{"formula": "wurtzite AlN with Sr on 12.5% of the cation sites and Si on 12.5% of the cation sites", "case": "stress-free, one quasi-random Al36Sr6Si6N48 cell, single domain", "xc": "r2SCAN meta-GGA", "remark": "not checked against measurements", "piezoelectric coefficient e33 [C/m2]": 1.00, "piezoelectric coefficient e31 [C/m2]": -0.39, "piezoelectric coefficient e15 [C/m2]": -0.34, "substrate-clamped piezoelectric coefficient (e31,f) [C/m2]": -0.70}
{"formula": "AlCl3 adsorbed on bare Rh(111)", "case": "coverage 1.01 per nm², intact", "xc": "r2SCAN+rVV10", "remark": "at best metastable, as a reacted form is lower in r2SCAN+rVV10", "net Bader charge of the adsorbate [e]": 0.20, "adsorbate-induced work function change [eV]": 0.46}
{"formula": "cubic elemental silicon", "sg": "Fd-3m", "case": "Ru_i at the Lomer dislocation, Burgers vector 1/2⟨110⟩, line along ⟨110⟩, glide plane (001), core structure: 5/7 ring, one defect per 15.4 Å of line", "xc": "r2SCAN meta-GGA", "remark": "the crystal between the cell's cores is strongly sheared", "nearest-neighbor distance of Ru in bulk, q = 0 [Å]": 2.44, "Lowdin charge of Ru, bulk defect in charge state 0 [e]": 0.22, "m_Hirshfeld(Ru) in the bulk, q = 0 [Bohr magnetons]": 0.96, "bulk defect relaxation volume (q = 0) [Å³]": 2.2}
{"formula": "amorphous In-Ga-Zn oxide (In:Ga:Zn = 5:1:3)", "case": "Zn atom (bonded to 4 O; 2.64 Å from the defect) at interstitial H (charge -1; as a hydroxyl; nearest metals Zn at 2.4 Å, In at 2.6 Å, Zn at 2.6 Å, In at 2.7 Å and Zn at 2.9 Å)", "xc": "LAK on r2SCAN geometries", "remark": "such values missed their lab check; a learned potential made the glass; it may ionize in a larger cell; metals trap two of the electrons, and in HSE06 such forms are almost never as stable as charge +1; includes a lasting rearrangement of the glass", "C_Q (e²qQ/h) of ⁶⁷Zn [MHz]": 15.8}
{"formula": "gas-phase dissociative ionization e⁻ + SiMeCl → SiMe⁺ + Cl + 2 e⁻", "xc": "ωB97M-V//ωB97X-D3(BJ)", "remark": "not checked against measurements", "thermochemical onset at 0 K [eV]": 11.43}
{"formula": "a-HfO2 surface, no adsorbates", "case": "ligand transfer O* + Hhfac → O-H* + hfac*, which hands hfac to a top Hf atom (originally bonded to 5 O), 1.19 nm² cell", "xc": "rev-vdW-DF2//r2SCAN+rVV10", "remark": "not checked against measurements; one patch of a glass that a learned potential made", "adsorption energy of the unreacted molecule (negative = exothermic) [eV]": -1.36, "ΔE_rxn (separated reactants → product) [eV]": -2.75}
{"formula": "Pbca ZrO2 doped with 6.25% Al on the cation sublattice, with 1.56% charge-compensating plus 1.56% uncompensated vacancies on the O sublattice", "case": "stress-free, one quasi-random Zr30Al2O62 cell", "xc": "r2SCAN+rVV10", "effective number of nearest neighbors of Al": 4.9, "mean bond distance of Al to its bonded neighbours [Å]": 1.905, "effective number of nearest neighbors of Zr": 6.6, "mean bond distance of Zr to its bonded neighbours [Å]": 2.142, "effective number of nearest neighbors of O": 3.3, "mean bond distance of O to its bonded neighbours [Å]": 2.122}
{"formula": "a shorted capacitor of wurtzite Al0.75Sc0.25N (0001) between C-ended TaC(111) electrodes", "case": "8 cation planes thick, ordered alloy with zigzag chains of the rarer cation, rock-salt TaC strained to fit the film, abrupt single-domain model, planes counted from the interface that the polarization points away from", "xc": "r2SCAN+rVV10", "remark": "not checked against measurements", "avg. cation Bader charge, cation plane no. 7 [e]": 2.26, "avg. cation Bader charge, cation plane no. 8 [e]": 2.24}
{"formula": "cubic IrSn2", "sg": "Fm-3m", "case": "r2SCAN structure", "xc": "r2SCAN + Boltzmann transport with a constant mean free path", "remark": "this method missed its lab check", "Hall carrier concentration nH at 295 K (from the magnitude of the mean RH) [×10²² cm⁻³]": 2.15, "μH(295 K) per nm of mean free path [cm²/Vs]": 2.41}
{"formula": "the C40 VSi2(0001) / 7 Cl atoms per nm² / C40 VSi2(0001) junction", "case": "listed from the bottom up, close-packed rows parallel", "xc": "LDA + Landauer transport", "remark": "the same calculation in r2SCAN missed its lab check on sharp joins of pure metals; an idealized interface; its magnetic state is unsure", "Sharvin-corrected specific resistance [fΩ m²]": 6.86, "mean electron reflectance [%]": 75.1, "ballistic Landauer conductance per unit area [×10¹⁵ S/m²]": 0.1095}
{"formula": "gaseous Nb(NtBu)H2", "case": "name: (tert-butylimido)dihydridoniobium", "xc": "ωB97M-V without VV10//ωB97X-D3(BJ)", "remark": "not checked against measurements", "isotropic static electronic polarizability [Å³]": 17.2}
{"formula": "I in place of one Co atom 0.1 Å below the Co/Si-terminated CoSi(100) surface", "case": "I relaxes off the site", "xc": "rev-vdW-DF2", "remark": "this method missed its lab check on pure metals; the clean slab may be magnetic; metastable, as the impurity lies lower away from the site", "ΔE_sub for μ(I) = E(HI gas) − ½ E(H2 gas) and μ(Co) = E(FM solid Co) [eV]": -0.38}
{"formula": "SiMe3Cl adsorbed on fluorinated bixbyite In2O3(111), with 3.4 bridging F per nm²", "case": "coverage 0.56 per nm², intact", "xc": "HSE06-D3//r2SCAN+rVV10", "remark": "not checked against measurements; at best metastable, as a reacted form is lower in r2SCAN+rVV10", "ΔE_ads (negative means binding) [eV]": -1.01}
{"formula": "amorphous In-Ga-Zn oxide (In:Ga:Zn = 1:2:1)", "case": "O atom (bonded to 1 In and 3 Zn; 2.95 Å from the defect) at interstitial H (charge -1; as a hydroxyl; nearest metals Zn at 2.3 Å, Zn at 2.4 Å, Ga at 2.5 Å, In at 2.7 Å and In at 3.0 Å)", "xc": "r2SCAN meta-GGA", "remark": "not checked against measurements; a learned potential made the glass; metals trap two of the electrons, and in HSE06 such forms are almost never as stable as charge +1; without the cell's charged background, about 0.2 eV higher per unit of positive charge; with the core hole its sign may differ", "initial-state O 1s binding energy relative to the average for oxygen in the defect-free film [eV]": -0.07, "defect-induced initial-state shift in the O 1s binding energy of the same atom [eV]": -0.15}
{"formula": "the reaction CH* → C* + H* on Ir(211)", "xc": "RPBE//rev-vdW-DF2", "remark": "not checked against measurements", "energy of reaction with all species adsorbed separately [eV]": 0.12}
{"formula": "monoclinic CuAl", "sg": "C2/m", "case": "Cu randomly substituted for Al, 3.0 per 100 lattice sites, or 6% of the Al sites", "xc": "r2SCAN on PBEsol geometries", "rough proportion of the projected density of states (PDOS) at the Fermi energy due to aluminum [%]": 24, "rough proportion of the projected density of states (PDOS) at the Fermi energy due to copper [%]": 76}
{"formula": "amorphous Al2O3 with 7.2 OH/nm²", "case": "reaction MoO2Br2 → MoO2Br* + Br*, 1.11 nm² cell, gas at 10 Pa", "xc": "transition-state theory on rev-vdW-DF2//r2SCAN+rVV10", "remark": "this method missed its lab check on sticking probabilities; includes a surface proton's move; one patch of a glass that a learned potential made; other bonds change too; the slab has a lower form; with estimated vibrations", "log10 k_fwd (k_fwd in s⁻¹, adsorbed reactant) at 250 °C": 1.8}
{"formula": "SiCl4 adsorption on fluorinated monoclinic ZrO2(001), bridging F coverage 7.5 nm⁻²", "case": "coverage 0.93 per nm², intact", "xc": "RPBE-D3//r2SCAN+rVV10", "remark": "not checked against measurements; at best metastable, as a reacted form is lower in r2SCAN+rVV10", "ΔE_ads (negative means binding) [eV]": -0.40}
{"formula": "phosphosilicate glass with one P to eight Si (modelled as Si32P4O74)", "case": "reaction P=O + NH3 → P(NH2)-OH of one molecule with one P=O bond, at one 1.45 Å bond picked for a low transition state and for a low product, with the attacked P bonded to 4 O, and the double bond's O to 1 P", "xc": "r2SCAN+rVV10", "remark": "the glass is a bond-switching model", "ΔE_ZPE at the TS (vs. free gas + empty glass) [eV]": 0.01, "ZPVE contribution to the reaction energy ΔEr (w.r.t. the gas-phase reactant and guest-free glass) [eV]": 0.12}
{"formula": "a Si dangling bond (backed by two O and one Si) with added H near the interface of SiO2 on Si(110)", "case": "1.4 Å into the amorphous SiO2 from interface 1", "xc": "HISS", "remark": "one site in one model; a lower structure may be missing; the same calculation in HSE06 missed its lab check", "passivation energy relative to H2 molecules (negative if exothermic) with the Fermi level at Si midgap [eV]": -1.56}
{"formula": "a-In-Zn-O (cation ratio In:Zn = 1:1)", "case": "O atom (neighbours Zn at 1.95 Å (which has 5 O), Zn at 2.02 Å (4 O), In at 2.16 Å (4 O), In at 2.17 Å (5 O)), defect-free, quenched sample 2, 1 eV broadening, energy scale calibrated to ZnO's measured peak", "xc": "r2SCAN with a full core hole", "remark": "such values missed their lab check; a learned potential made the glass", "E_onset (O K-edge, σ = 0.25 Mb) [eV]": 531.91, "center of mass of the O K-edge XAS spectrum between 528 and 548 eV [eV]": 538.39, "O K-edge NEXAFS peak position (1st of 3) [eV]": 533.4, "energy of the 2nd of 3 maxima in the oxygen K-edge X-ray absorption spectrum [eV]": 536.4, "O K-edge XANES peak position (peak 3 of 3) [eV]": 545.5}
{"formula": "gas-phase ion-pair formation e⁻ + GeH2(vinyl) → GeH(vinyl)⁺ (rearranged) + H⁻ + e⁻", "xc": "PBE0-D3(BJ)//ωB97X-D3(BJ)", "remark": "not checked against measurements", "thermochemical onset at 0 K [eV]": 8.92}
{"formula": "reaction Sc(cyclo[CCHCHCHCH])(Cp)* → Sc(Cp)* + cyclo[CCHCHCHCH]* on Al/Sc-terminated Al3Sc(111)", "xc": "rev-vdW-DF2", "remark": "this method puts whole depositions too far uphill", "energy of reaction with all species adsorbed separately [eV]": 0.46}
{"formula": "amorphous oxide with a metal composition of In:Ga:Zn = 1:3:2", "case": "O atom (bonded to 1 In and 2 Ga; 2.93 Å from the defect) at an O vacancy holding one H (charge +1; as H on metal; the missing O was bonded to 1 In, 1 Ga and 1 Zn; nearest metals Zn at 1.8 Å, In at 2.2 Å, Ga at 2.7 Å, Zn at 3.3 Å and Zn at 3.7 Å)", "xc": "LAK on r2SCAN geometries", "remark": "such values missed their lab check; a learned potential made the glass", "NQCC C_Q for ¹⁷O [MHz]": 4.48}
{"formula": "the second intermediate in the aqueous cleavage of the Si-O bond of Si(OH)3-OH by HF", "case": "2 further explicit waters, etchant at 1 mol/L, associative path; at this point: adduct", "xc": "B3LYP-D4/C-PCM", "Si–O distance to the leaving group [Å]": 1.897, "length of the new Si-F bond [Å]": 1.701, "angle between the newly formed bond and the leaving-group bond [°]": 178}
{"formula": "monocation [NiCl2(H2O)4]⁺ in water solution", "case": "octahedral, doublet", "xc": "B3LYP-D4/C-PCM with no outer waters", "remark": "spin-contaminated", "highest harmonic vibrational frequency [1/cm]": 3820}
{"formula": "bcc elemental iron", "sg": "Im-3m", "case": "aluminum at a substitutional site", "xc": "DFT (PBEsol)", "remark": "the same calculation in RPBE missed its lab check", "trace of the relaxation volume tensor [Å³]": 1.5, "strain derivative of the formation energy under tensile biaxial strain in the (110) plane [meV/%]": -26, "slope of defect formation energy vs. axial tensile strain, uniaxial stress in the [100] direction [meV/%]": -6}
{"formula": "gas-phase dissociative electron attachment e⁻ + Si(OH)(OMe)3 → Si(OH)(OMe)2 + OCH3⁻", "xc": "B2GP-PLYP-D3(BJ)//ωB97X-D3(BJ)", "remark": "not checked against measurements", "thermochemical onset at 0 K [eV]": 3.81}
{"formula": "a bilayer of H-WSTe (S-W-Te from the bottom) on WSe2 in AbA BcB stacking", "case": "sites lettered from the bottom, anions in capitals, strained to a common lattice", "xc": "r2SCAN+rVV10", "remark": "not checked against measurements", "interlayer separation measured between the facing planes of atoms [Å]": 3.130, "ΔV (top vacuum − bottom vacuum) [mV]": 1341.9, "interlayer shear mode of rigid layers [1/cm]": 15.2, "rigid-layer breathing mode frequency [1/cm]": 25.5, "bottom-to-top interlayer electron transfer Δn [×10¹² cm⁻²]": 4.26}
{"formula": "beta-gallium sesquioxide", "case": "complex of an oxygen interstitial and a hydrogen interstitial defect, charge -1, C1 but nearly Cs symmetry, local vibrational mode: the highest of 5, mainly a stretch of O-H", "xc": "RPBE at r2SCAN's lattice", "remark": "rough, as the stretch pulls hard on its neighbours", "mode frequency (harmonic) [1/cm]": 2904}
{"formula": "a-In-Ga-O (cation ratio In:Ga = 1:5)", "case": "O atom (bonded to 1 In and 2 Ga at 1.86 to 2.08 Å), defect-free, quenched sample 1", "xc": "r2SCAN meta-GGA", "remark": "such values missed their lab check; a learned potential made the glass", "NQCC C_Q for ¹⁷O [MHz]": 4.76, "ηQ": 0.25}
{"formula": "single Ag atom on S-deficient freestanding monolayer 1T-TiS2, one S atom removed from the top surface", "case": "where it lands from below", "xc": "r2SCAN+rVV10", "Bader partial charge of silver [e]": 0.56, "atomic moment of silver by Hirshfeld analysis [Bohr magnetons]": 0.00, "total magnetic moment [Bohr magnetons]": 3, "nearest-neighbor Ag–S distance [Å]": 2.54, "nearest-neighbor Ag–Ti distance [Å]": 2.87}